gaseous BiPh⁺, doublet, cation of: phenylbismuth | ωB97X-D3(BJ) | Bi partial atomic charge (Hirshfeld): 0.80 e | Hirshfeld charge on the phenyl ligand: 0.20 e | integrated spin density on the Bi atom (Hirshfeld partitioning): 0.95 | Hirshfeld spin population on the phenyl ligand: 0.05